r2SCAN+D3(BJ) predicts that Bi replacing Te (BiTe) (site 3 of 4) in HfSnTe4 (P3m1, trigonal) (1-in-16 replacement) has a lattice parameter a of 4.044 Å, a length of lattice vector c of 13.42 Å, a ⟨d⟩ from the doped site to its 3 NNs of 2.998 Å and a lattice volume change on a per-atom basis of -1.663 %. DFT-HSE06 predicts that the (110) face of LiTiSi2O6 (C2/c, monoclinic) (12.6 Å thin film) has a highest spin moment of any atom of 0.749 μB.